Simulation summary

formula; symmetry; theory; result
CaZn2P2; No. 164; HSE06+D3, of the electrons alone, at long wavelengths; "birefringence magnitude 0.028; refr. index 3.005"
CsZnPO4; Pna21; hybrid DFT (HSE06); formation energy per atom -2.23 eV per atom
CsRb2PtGe4; Pmmn; r2SCAN+rVV10; maximum-to-median ratio of the three principal plasma frequencies 5.7
ScAlB4; No. 71; DFT (r2SCAN); "density 3.42 g/cc; E_coh per atom 5.87 eV per atom; DOS(EF) 0.211 per eV per atom"
MnRuAs; No. 129; r2SCAN, from the Fermi surface; average Drude plasma frequency 2.29 eV
Si17N21; No. 12; DFT (r2SCAN); optical dielectric constant calculated with r2SCAN 4.20
PdO2; No. 58; r2SCAN+rVV10; atomic volume 10.3 Å³/atom
KNbO3; No. 148; DFT (r2SCAN); magnetic moment per atom 0.00 Bohr magnetons per atom
Y2TcCH5; No. 107; a learned potential, on a structure that the potential relaxed and DFT didn't; "MLIP-relaxed volume (no DFT relaxation) 10.49 Å³/atom; MLIP formation energy (MLIP-relaxed structure, no DFT relaxation) -0.339 eV per atom; MLIP energy above competing phases (MLIP-relaxed structure, no DFT relaxation) 239 meV atom⁻¹"
Cd(SeCN)2; No. 12; DFT (r2SCAN); theoretical VBM–CBM gap 3.13 eV
CeY2O4Cl2; No. 139; DFT (r2SCAN); "density 5.31 g/cc; decomposition energy ΔEd (compound minus competing phases) 18 meV atom⁻¹; E_coh per atom 6.42 eV per atom"
MgNiPdSn; No. 216; PBEsol with the coupling to phonons; Sommerfeld coefficient 5.74 mJ/(mol K²)
Lu3Ir2Ge3; Cmcm; DFT (r2SCAN); "⟨ε2^inter⟩ (λ = 800–2500 nm) 27.3; mean absorption cross section per unit volume of a small sphere in water at wavelengths from 700 to 1350 nm 6.3 μm² per μm³; mean absorption cross section per unit volume of a small sphere in water at wavelengths from 400 to 700 nm 14.5 μm² per μm³"
Ge2TeI2; No. 164; r2SCAN+rVV10; "density 5.50 g/cc; E_coh per atom 2.88 eV per atom"
Hg3In; Pm-3m; DFT-PBEsol; magnetic moment per atom 0.00 Bohr magnetons per atom
Mg2Pd2In; No. 127; DFT (r2SCAN); "density 6.98 g/cc; decomposition energy ΔEd (compound minus competing phases) 35 meV atom⁻¹; E_coh per atom 3.38 eV per atom; DOS(EF) 0.36 per eV per atom"